First-principles data

According to r²SCAN molecular dynamics, the recoil ejection of SiF from the surface of initially bare Si(100), with buckled dimers (p(2×2)), then modified (added F: 3.4 per nm²) (kick along the outward normal to the group SiF as a whole, which has 3 Si-Si bonds to the surface and whose Si lies 1.52 Å below the highest atom, 1.18 nm² cell at 0 K, one trajectory after a recoil of 8.549 eV) has a magnetization integrated over the atomic spheres of the SiF at 108.12 fs of 0.15 μB, a magnetization integrated over the atomic spheres of the SiF at 137.54 fs of 0.20 μB and a magnetization integrated over the atomic spheres of the SiF at 176.77 fs of 0.25 μB.
According to r²SCAN molecular dynamics, the recoil ejection of SiF from the surface of Si0.5Ge0.5(100)-(2×1), with one H on each dimer atom, then modified (H replaced by F: 1.6 per nm²) (kick along the outward normal to the group SiF as a whole, which has 3 Si-Ge bonds to the surface and whose Si lies 1.53 Å below the highest atom, 1.22 nm² cell at 0 K, one trajectory after a recoil of 7.469 eV) has a magnetization integrated over the atomic spheres of the SiF at 110.8 fs of 0.18 μB, a magnetization integrated over the atomic spheres of the SiF at 139.3 fs of 0.22 μB and a magnetization integrated over the atomic spheres of the SiF at 173.8 fs of 0.24 μB.